PBEsol with spin–orbit coupling predicts that Mg<sub>3</sub>PtAu<sub>2</sub> (P4/mmm, tetragonal) has a T<sub>c</sub> assuming an effective Coulomb repulsion μ* of 0.10 of 0.16 K and a T<sub>c</sub> assuming an effective Coulomb repulsion μ* of 0.16 of 0.00 K.
r2SCAN gives MoRu<sub>7</sub> (P-6m2, hexagonal) a T<sub>c</sub> assuming an effective Coulomb repulsion μ* of 0.10 of 4.1 K and a T<sub>c</sub> assuming an effective Coulomb repulsion μ* of 0.16 of 1.4 K.
PBEsol with spin–orbit coupling gives Hf<sub>6</sub>PtAl<sub>2</sub> (P-62m, hexagonal) a T<sub>c</sub> assuming an effective Coulomb repulsion μ* of 0.10 of 5.6 K and a T<sub>c</sub> assuming an effective Coulomb repulsion μ* of 0.16 of 3.7 K.
r2SCAN gives CaAuAl (Pnma, orthorhombic) a T<sub>c</sub> assuming an effective Coulomb repulsion μ* of 0.10 of 0.00 K and a T<sub>c</sub> assuming an effective Coulomb repulsion μ* of 0.16 of 0.00 K.
PBEsol with spin–orbit coupling gives B1 ScSb a T<sub>c</sub> assuming an effective Coulomb repulsion μ* of 0.10 of 0.00 K and a T<sub>c</sub> assuming an effective Coulomb repulsion μ* of 0.16 of 0.00 K.
r2SCAN gives Zr<sub>3</sub>Ga<sub>5</sub> (Cmcm, orthorhombic) a T<sub>c</sub> assuming an effective Coulomb repulsion μ* of 0.10 of 0.16 K and a T<sub>c</sub> assuming an effective Coulomb repulsion μ* of 0.16 of 0.00 K.
PBEsol with spin–orbit coupling gives HfCuGe (I4/mmm, tetragonal) a T<sub>c</sub> assuming an effective Coulomb repulsion μ* of 0.10 of 0.00 K and a T<sub>c</sub> assuming an effective Coulomb repulsion μ* of 0.16 of 0.00 K.
r2SCAN predicts that Nb<sub>2</sub>W<sub>3</sub>Mo<sub>2</sub> (R-3m, rhombohedral) has a T<sub>c</sub> assuming an effective Coulomb repulsion μ* of 0.10 of 0.00 K and a T<sub>c</sub> assuming an effective Coulomb repulsion μ* of 0.16 of 0.00 K.
PBEsol with spin–orbit coupling predicts that ThNi<sub>2</sub>B<sub>2</sub>C (I4/mmm, tetragonal) has a T<sub>c</sub> assuming an effective Coulomb repulsion μ* of 0.10 of 5.9 K and a T<sub>c</sub> assuming an effective Coulomb repulsion μ* of 0.16 of 2.6 K.
PBEsol with spin–orbit coupling gives Sc<sub>3</sub>TlB (Pm-3m, cubic) a T<sub>c</sub> assuming an effective Coulomb repulsion μ* of 0.10 of 8.4 K and a T<sub>c</sub> assuming an effective Coulomb repulsion μ* of 0.16 of 4.7 K.
r2SCAN predicts that Sn4As3 (R-3m) has a T<sub>c</sub> assuming an effective Coulomb repulsion μ* of 0.10 of 1.2 K and a T<sub>c</sub> assuming an effective Coulomb repulsion μ* of 0.16 of 0.32 K.
PBEsol with spin–orbit coupling predicts that ThAs (Fm-3m) has a T<sub>c</sub> assuming an effective Coulomb repulsion μ* of 0.10 of 0.00 K and a T<sub>c</sub> assuming an effective Coulomb repulsion μ* of 0.16 of 0.00 K.
r2SCAN predicts that B2 CaPd has a T<sub>c</sub> assuming an effective Coulomb repulsion μ* of 0.10 of 0.00 K and a T<sub>c</sub> assuming an effective Coulomb repulsion μ* of 0.16 of 0.00 K.
PBEsol with spin–orbit coupling predicts that cubic Laves phase CaPt<sub>2</sub> has a T<sub>c</sub> assuming an effective Coulomb repulsion μ* of 0.10 of 1.3 K and a T<sub>c</sub> assuming an effective Coulomb repulsion μ* of 0.16 of 0.32 K.
PBEsol with spin–orbit coupling predicts that ScSn<sub>2</sub> (I4<sub>1</sub>/amd, tetragonal) has a T<sub>c</sub> assuming an effective Coulomb repulsion μ* of 0.10 of 0.60 K and a T<sub>c</sub> assuming an effective Coulomb repulsion μ* of 0.16 of 0.00 K.
PBEsol with spin–orbit coupling gives YPtP (P-6m2) a T<sub>c</sub> assuming an effective Coulomb repulsion μ* of 0.10 of 1.2 K and a T<sub>c</sub> assuming an effective Coulomb repulsion μ* of 0.16 of 0.31 K.